| crystal | method | remark | hole barrier [eV] |
|---|---|---|---|
| amorphous Al0.9Ta0.1O1.6 on GaN | r2SCAN with hybrid band edges | a learned potential made the glass | 1.54 |
| Sb₃Rh gate on amorphous SiO₂ | r2SCAN with HSE06 band edges | a learned potential made the glass; doubtful | 4.82 |
| Ir₃V gate on amorphous ZrO₂ | r2SCAN with HSE06 band edges | a learned potential made the glass; doubtful | 3.36 |
| amorphous Zr₀.₉Sn₀.₁O₂/GaN gate stack | r2SCAN with hybrid band edges | a learned potential made the glass | 1.05 |
| amorphous Mg₀.₇Be₀.₃O/GaN gate stack | r2SCAN with hybrid band edges | a learned potential made the glass | 1.54 |
| Au (100) contact on PbTe (100) | r2SCAN+rVV10 with HSE06 band edges | this method failed a lab check: a barrier's change between two metals on one substrate | 0.636 |
| Ni gate on amorphous Al₂O₃ | r2SCAN with HSE06 band edges | a learned potential made the glass; doubtful | 3.83 |
| PtSc gate on amorphous ZrO₂ | r2SCAN with HSE06 band edges | a learned potential made the glass; doubtful | 4.23 |
| Cr₃Hf gate on amorphous ZrO₂ | r2SCAN with HSE06 band edges | a learned potential made the glass; doubtful | 4.07 |
| amorphous Nd₀.₆Hf₀.₄O₁.₇/GaN gate stack | r2SCAN with hybrid band edges | a learned potential made the glass; 4f levels left out | 0.808 |
| Rh₃Ni gate on amorphous ZrO₂ | r2SCAN with HSE06 band edges | a learned potential made the glass; doubtful | 3.15 |
| CdHf gate on amorphous SiO₂ | r2SCAN with HSE06 band edges | a learned potential made the glass; doubtful | 5.56 |